Computed values

* TaTeS [P21/m]: HSE theoretical electronic band gap E_g with SOC included 0.00 eV
* iron gold fluoride (FeAuF6) [R-3]: r2SCAN+U B/G 1.09, P-wave velocity V_P 3.13 km s⁻¹, shear sound velocity 2.01 km s⁻¹, average acoustic velocity 2.21 km s⁻¹, T_D 276 K, κ_ph,min 0.70 W/m·K
* intermetallic Sr12Au6Al [Im-3]: r²SCAN rigidity modulus 7.9 GPa, Young's modulus of elasticity 21.1 GPa, Poisson coefficient 0.34, crystal density 5.48 g/cm^3, bulk modulus of elasticity 21.7 GPa, universal anisotropy factor A_U 0.95
* lanthanum actinium thorium arsenide (LaAcTh2As4) [P2/m]: r2SCAN+rVV10 product of resistivity and electron mean free path along the least favourable axis 22.5 ×10⁻¹⁶ Ω m²
* Cs2ZnPdCl6 [I4/mmm]: r2SCAN+rVV10 effective mass of electrons 1.80 mₑ
* Rb2Ca(SeO3)2 [R-3m]: HSE theoretical E_g 5.9 eV
* Ag2InAsSe4 [P1]: r2SCAN+rVV10 E above hull 39 meV per atom, E_coh per atom 3.14 eV atom⁻¹, crystal density 6.59 g/cm^3
* vanadium rhodium platinum hydride (V2RhPtH) [P4/mmm]: r²SCAN imaginary part of the dielectric constant due to interband transitions at 3 eV 21, imaginary part of the dielectric constant due to interband transitions at 5 eV 7.4
* chromium manganese aluminum carbide (CrMn2AlC) [P4/mmm]: r²SCAN real part of the dielectric function at 633 nm 3.3, ε_2 at 633 nm 17
* Ag2GaGeSe4 [I-4]: r2SCAN+rVV10 average Bader charge of Ag 0.33 e, average Bader charge of Ga 1.06 e, average Bader charge of Ge 0.82 e, average Bader charge of Se -0.63 e
* intermetallic Ca4ZnGa2 [R-3m]: r²SCAN λ_dip (reflectance) 610 nm, reflectance at the dip 44 %
* Sr2CuAsP [Pmmn]: r2SCAN+rVV10 formation enthalpy -1.0 eV atom⁻¹